Calculated properties

The (0001) facet of CoAl<sub>3</sub> (P6<sub>3</sub>/mmc) (slab thickness = 7.5 Å) was studied in r²SCAN, where its surface formation energy equals 1.72 J/m². The (101) facet of V<sub>8</sub>Sn (I4/mmm) (slab thickness = 8.6 Å) was studied in HSE06 (remark: doubtful: it includes the strain energy of another functional's geometry), where its surface formation energy equals 2.31 J/m². The (100) surface of DyCuSb2 (P4/nmm) (4.3 Å film) was studied in PBEsol, where its surface formation energy equals 0.78 J/m². Within r²SCAN, the (10-10) facet of Mg<sub>4</sub>AuZn<sub>3</sub> (R-3m) (slab thickness = 5.3 Å) is found to have a surface formation energy of 0.80 J/m². The (10-10) facet of IrAl<sub>2</sub> (P-62m) (slab thickness = 18.4 Å) was studied in PET-OMAD-S (machine-learned potential), where its surface formation energy equals 1.90 J/m². The (110) surface of HgZnS2 (Pmn21) (10.6 Å film) was studied in LDA (remark: doubtful: it includes the strain energy of another functional's geometry), where its surface formation energy equals 0.68 J/m². Within PBEsol, the (11-20) facet of Hf<sub>2</sub>TiSiC<sub>4</sub> (P3m1) (slab thickness = 8.5 Å) is found to have a surface formation energy of 1.70 J/m². The (101) facet of Y<sub>4</sub>ScAg<sub>5</sub> (P4/mmm) (slab thickness = 10.3 Å) was studied in HSEsol (remark: doubtful: it includes the strain energy of another functional's geometry), where its surface formation energy equals 1.42 J/m². Within HSE06, the (110) surface of Cs2RbGaF6 (Fm-3m) (6.5 Å film) is found to have a surface formation energy of 0.28 J/m². Within r²SCAN, the (010) facet of MgZn<sub>3</sub>S<sub>4</sub> (Cm) (slab thickness = 3.8 Å) is found to have a surface formation energy of 0.45 J/m². The (001) facet of MgV<sub>2</sub>O<sub>6</sub> (C2/c) (slab thickness = 10.8 Å) was studied in PBEsol+U (remark: doubtful: it includes the strain energy of another functional's geometry), where its surface formation energy equals 0.93 J/m². Within PBEsol, the (110) facet of Au<sub>5</sub>Cu (P4/mmm) (slab thickness = 4.0 Å) is found to have a surface formation energy of 1.31 J/m².